Calculated properties

| Crystal | Symmetry | System | Functional | Remark | Result |
|---|---|---|---|---|---|
| C | Fd-3m | interstitial C next to interstitial C, charge -1, spin 1/2, about C1 symmetry, nucleus: C with 3 C at 1.28 to 1.38 Å, part of the defect, 2.4 Å from the atom with the most spin | PBEsol on HSE06 geometries | - | isotropic ¹³C hyperfine coupling a 1.96 MHz; axial ¹³C hyperfine coupling b (A∥ = a + 2b) 4.36 MHz; net spin on the atom (in its Voronoi cell) 0.031 electrons |
| 4H-SiC | P63mc | interstitial N next to interstitial N, 4H polytype, charge +1, spin 1/2, about C1 symmetry, nucleus: C with 2 N at 1.39 to 1.43 Å and 3 Si at 1.90 to 2.24 Å, 1.43 Å from the atom with the most spin | r²SCAN on HSE06 geometries | this charge is never the stable one; in a test radical the isotropic part was over 25% off the all-electron value | isotropic ¹³C hyperfine coupling a -3.12 MHz; axial ¹³C hyperfine coupling b (A∥ = a + 2b) 19.5 MHz |
| alpha-quartz SiO2 | P3221 | C on O's site next to interstitial F, charge 0, spin 1/2, about C1 symmetry, nucleus: C with 1 F at 1.36 Å and 2 Si at 1.82 Å, part of the defect and with the most spin | r²SCAN on HSE06 geometries | in a test radical the isotropic part was over 25% off the all-electron value | isotropic ¹³C hyperfine coupling a 130 MHz; axial ¹³C hyperfine coupling b (A∥ = a + 2b) 76.0 MHz |
| alpha-Al$_2$O$_3$ | R$\bar{3}$c | substitutional C on the Al site, charge +3, spin 1, about C1 symmetry, nucleus: C with 3 O at 1.29 to 1.30 Å, part of the defect, 2.84 Å from the atom with the most spin | PBEsol on HSE06 geometries | - | isotropic ¹³C hyperfine coupling a -0.34 MHz; axial ¹³C hyperfine coupling b (A∥ = a + 2b) 0.39 MHz; net spin on the atom (in its Voronoi cell) 0.001 electrons |
| diamond cubic Si | Fd-3m | Au on Si's site next to interstitial C, charge -2, spin 1/2, about Cs symmetry, nucleus: C with 3 Si at 1.81 to 1.86 Å, part of the defect and with the most spin | PBEsol on HSE06 geometries | another electronic state than HSE06's | isotropic ¹³C hyperfine coupling a 2.27 MHz; axial ¹³C hyperfine coupling b (A∥ = a + 2b) 3.08 MHz; net spin on the atom (in its Voronoi cell) 0.036 electrons |
| wurtzite AlN | P6$_3$mc | N vacancy paired with substitutional C on the N site, charge -1, spin 1/2, about Cs symmetry, nucleus: C with 4 Al at 1.90 to 1.92 Å, part of the defect, 3.54 Å from the atom with the most spin | HSE06 | - | isotropic ¹³C hyperfine coupling a -3.80 MHz; axial ¹³C hyperfine coupling b (A∥ = a + 2b) 0.09 MHz; net spin on the atom (in its Voronoi cell) -0.004 electrons; net s spin on the atom (in its PAW sphere) -0.001 electrons; net p spin on the atom (in its PAW sphere) -0.002 electrons |
| bixbyite In$_2$O$_3$ | - | O vacancy paired with substitutional C on the O site, charge +1, spin 1/2, about C1 symmetry, nucleus: C with 4 In at 2.11 to 2.45 Å, part of the defect and with the most spin | PBEsol on HSE06 geometries | this charge is never the stable one | isotropic ¹³C hyperfine coupling a 63.5 MHz; axial ¹³C hyperfine coupling b (A∥ = a + 2b) 52.8 MHz; net spin on the atom (in its Voronoi cell) 0.656 electrons |